Calculated properties

| Formula | Symmetry | System | Method | Density of states N(E) averaged over approximately EF ± 0.2 eV [states/eV per atom] |
|---|---|---|---|---|
| LaRhAsF | P4/nmm | (101) face, 10.9 Å thick film | DFT (PBEsol) | 0.365 |
| intermetallic ZrRhAu | I4mm | (100) face, 8.5 Å thick film | WC | 0.625 |